With r2SCAN, we obtain for the Zr-Pt-Al compound ZrPtAl (P-62c) a formation energy of -1.14 eV per atom. With r²SCAN+rVV10, we obtain for nevskite (bismuth monoselenide) a formation energy of -0.36 eV per atom. Experimentally, it has a formation enthalpy of -0.228 eV/atom (298.15 K, solution calorimetry). With r²SCAN+rVV10, we obtain for K$_{2}$PdBr$_{5}$ (potassium palladium bromide) (C2/m) a formation energy of -1.18 eV per atom. Calculations on NbAsTe (Immm) with r²SCAN+rVV10 yield a formation energy of -0.54 eV per atom. With PBE, we obtain for lithium barium phosphate (P6$_{3}$) a formation energy of -2.70 eV per atom. With r²SCAN+rVV10, we obtain for Cs$_{2}$Be$_{2}$O(P$_{2}$O$_{7}$) (C2/m) a formation energy of -2.63 eV per atom. With r²SCAN+rVV10, we obtain for K4HgAs2 (R-3m) a formation energy of -0.55 eV per atom. With r²SCAN+U, we obtain for GdMnO4 (I41/amd) a formation energy of -2.49 eV per atom.